First-principles data

compound & symmetry & system & functional & remark & result & expt. \\
\hline
In2Ga3AsP4 & R3m & - & PBEsol & - & volume 22.7 Å³ per atom & - \\
Tl3Ga3S3Te2Se & P31m & - & LDA & - & bulk modulus 28 GPa & - \\
K$_{2}$PbO$_{3}$ & Cmc2$_{1}$, #36 & - & HSE06 & - & theoretical smallest direct gap 2.781 eV & - \\
TaMo$_{7}$ & Cmmm, #65 & - & HISS & - & theoretical band gap 0.00 eV & - \\
IrLiIn$_{2}$ & Fm$\bar{3}$m, #225 & - & PBEsol+SOC & - & formation energy -0.33 eV per atom & - \\
zinc-blende GaN & - & +1.2% biaxial strain in the (110) plane & PBEsol+D3(BJ) & - & theoretical band gap 1.61 eV & unstrained GaN (zincblende, F-43m): band gap = 3.24 eV (300 K, direct) \\
TaMo$_{3}$ & P4/mmm, #123 & - & TM & - & formation energy -0.13 eV per atom & - \\
LaZn$_{2}$Al$_{2}$ & I4/mmm, #139 & - & PBEsol & - & resistivity at 300 K 14.0 μΩ cm & - \\
Li$_{2}$TlBiO$_{4}$ & I$\bar{4}$2m, #121 & - & r2SCAN+D4 & - & volume 12.9 Å³ per atom & - \\
VCoSi & F$\bar{4}$3m, #216 & +2.4% biaxial strain in the (001) plane, other dimensions held & r2SCAN & - & mean distance to the nearest neighbour 2.368 Å; shortest distance from Co to its first shell of neighbours 2.368 Å; longest distance from Co to its first shell of neighbours 2.368 Å & - \\
CdAl$_{4}$P$_{4}$Te & R3m, #160 & -2% uniaxial strain along [11-20] & HSE06 & - & theoretical smallest direct gap 1.546 eV & - \\
Ti$_{2}$N$_{2}$O & I4/mmm, #139 & - & PET-OMAD-S (machine-learned potential) & without LO-TO splitting & highest zone-center phonon frequency 756 cm⁻¹ & - \\
LiInS2 & P3m1 & - & PBEsol & - & theoretical smallest direct gap 2.391 eV & LiInS2 (orthorhombic, Pna21): band gap = 3.57 eV \\
CrAu$_{3}$ & Pm$\bar{3}$m, #221 & - & rVV10+SOC & - & net magnetic moment 1.12 μB per atom & - \\
BaMnO$_{6}$SrW & F$\bar{4}$3m & - & PBEsol & doubtful: the cell and its end members may not have kept one structure & energy of mixing from Ba2MnWO6 and Sr2MnWO6 in the Fm-3m structure 12.58 meV/atom & - \\
MgScPt & Cmcm, #63 & -3% biaxial strain in the (001) plane & PBEsol & - & density of states within about 0.2 eV of the Fermi level 0.625 states/eV per atom; energy relative to the unstrained cell 19.25 meV/atom; mean in-plane stress, positive in tension -5.609 GPa & - \\